| Crystal | Case | Functional | Remark | Result |
|---|---|---|---|---|
| cubic diamond (C) | magnesium–arsenic defect pair (Mg_C–As_C), charge 0, spin 1/2, about C3v symmetry, nucleus: C with 3 C at 1.52 to 1.53 Å and 1 As at 1.83 Å, 1.83 Å from the atom with the most spin, mean of 3 alike | HSE06 | - | ¹³C isotropic hyperfine parameter a_iso 10.3 MHz; anisotropic ¹³C HFC A_aniso (A∥ = A_iso + 2A_aniso) 2.70 MHz; Voronoi spin population of the atom 0.023 electrons; s-orbital spin population in the atom's PAW sphere 0.002 electrons; l = 1 component of the spin population in the atom's PAW sphere 0.010 electrons |
| amorphous phase of In-Ga-Zn-O with 2:3:1 cation stoichiometry | O atom (bonded to 1 In and 2 Ga; 2.65 Å from the defect) at an O vacancy (charge +2; the missing O was bonded to 1 In, 1 Ga and 1 Zn; nearest metals Zn at 2.3 Å, In at 2.4 Å, Ga at 2.6 Å, In at 3.0 Å and In at 3.2 Å) | HSE06 on r2SCAN geometries | such values missed their lab check; a learned potential made the glass; includes a lasting rearrangement of the glass; the sign means little, as η is near 1 | NQCC C_Q for ¹⁷O 4.39 MHz |